First-principles data

1. Sn<sub>2</sub>TeSe in Pmn2<sub>1</sub>, No. 31: an independent-particle absorption spectrum (r²SCAN, shifted to G0W0's gap) α at λ = 1064 nm 0.00 per μm, birefringence at 1064 nm 0.494, RI at 1064 nm 4.50, computed absorption onset offset E<sub>onset</sub> − E<sub>g</sub> 0.43 eV
2. Nb<sub>3</sub>TeBr<sub>7</sub> in P3m1, No. 156: an independent-particle absorption spectrum (r²SCAN+rVV10, shifted to G0W0's gap) (remark: on G0W0's gap) α at λ = 1064 nm 0.00 per μm, birefringence at 1064 nm 0.325, RI at 1064 nm 2.83
3. Nb<sub>3</sub>TeI<sub>7</sub> in P3m1, No. 156, gap: G0W0, wavelength: 1064, thickness: 500: an independent-particle absorption spectrum (r²SCAN+rVV10, shifted to G0W0's gap) (remark: on G0W0's gap) α at λ = 1064 nm 0.66 per μm, RI at 1064 nm 3.33, birefringence at 1064 nm 0.328
4. NbTeI in R3m, No. 160: an independent-particle absorption spectrum (r²SCAN+rVV10, shifted to G0W0's gap) (remark: on G0W0's gap) α at λ = 1064 nm 0.00 per μm, birefringence at 1064 nm 1.146, RI at 1064 nm 4.06